Calculations on GaAlSb2 (gallium aluminum antimonide) (I-42d, #122) with HSE yield a volume of 29 Å³ per atom.
With r²SCAN, we obtain for the (11-21) surface of BaNiP (barium nickel phosphide) (P6_3/mmc, #194) (ISPIN = 1) a γ_surf of 0.7 J m-2.
With r²SCAN, we obtain for the LaAlTeO6(10-10) surface (P-31c, #163) a γ_surf of 1.2 J m-2.
Calculations on SrBe2P2 (I4/mmm) with a search for surface states (r²SCAN) yield a calculated intrusion of empty surface bands into the bulk gap of 0.00 eV, a calculated energy by which filled surface states extend into the bandgap of 0.02 eV and a calculated part of the energy gap E_g taken up by surface states of 0.02 eV.
With r²SCAN, we obtain for TmPt (P63/mmc) a mass density of 13.53 g/cc, an energy above the convex hull of competing phases of 45 meV/atom and a DOS at the Fermi level of 0.36 per eV per atom.
With r²SCAN+U+rVV10, we obtain for VWO5 (vanadium tungsten oxide) (P4/n, #85) a net spin moment of 0.0 μ_B/atom.
With HSE, we obtain for CsNbWN4 (cesium niobium tungsten nitride) (R-3m, #166) a calculated energy band gap of 2.6 eV.
Calculations on calcium monoselenide (CaSe) (P6_3/mmc, #194) with r²SCAN yield a volume of 26 Å³ per atom.